Computed values

At the r2SCAN+rVV10 level, AgIrTe4 [P2/m] shows a calculated E_gap of 0.00 eV. At the r2SCAN+rVV10 level, RbIn3S5 [P2/m] shows a calculated E_gap of 1.59 eV. According to r2SCAN, Na2PbPa2O7 [Imm2] has a calculated E_gap of 3.54 eV. At the HSE06 level, α-manganese(IV) fluoride shows a calculated E_gap of 4.18 eV. At the r2SCAN level, LaAu11Sn [C2/m] shows a calculated E_gap of 0.00 eV. According to r2SCAN, Ca3Au2Zn2P4 [P-3m1] has a calculated E_gap of 0.00 eV. According to HSE06, K4U3TiO12 [I4/mmm] has a calculated E_gap of 2.78 eV. According to HSE06, Nd(HSeO3)(SeO3)·2H2O [P212121] (remark: 4f levels left out) has a calculated E_gap of 6.04 eV.